Calculated properties

| compound | case | theory | remark | surface stress along the cell's 5.06 Å edge (positive if tensile) [N/m] | surface stress perpendicular to the cell's 5.06 Å edge (positive if tensile) [N/m] | magnitude of the shear surface stress along the cell's 5.06 Å edge [N/m] |
|---|---|---|---|---|---|---|
| a free-standing (001) film of 12 cation layers cut from polar orthorhombic (Pca21) ZrO2 | polar axis c, 1×2 cell, with 1 × (O²⁻ added on the positive face and O²⁻ taken off on the negative face) per 53 Å² cell | r2SCAN+rVV10 | not checked against measurements | 1.46 | 1.26 | 0.01 |
| T-phase (P42/nmc) Hf0.5Zr0.5O2 (001) film with 12 layers of metal ions and vacuum on both sides | indexed on a 3.6 × 3.6 × 5.2 Å cell, Hf and Zr in alternate planes, bare | r2SCAN+rVV10 | not checked against measurements | 2.02 | 2.11 | 6.04 |